Calculated properties

compound & symmetry & system & theory & mean atomic volume [Å³/atom] \\
\hline
SrMg2N2 & P-3m1 & +1.5% uniaxial strain along [1-100] & AM05 & 14 \\
Eu2BiSb2 & Immm & - & DFT-r2SCAN & 32 \\